First-principles data

formula, space group, system, functional, computed lowest direct bandgap [eV]
In3Se2S, Cm, +1% biaxial strain in the (100) plane, PBE0@PBE, 1.548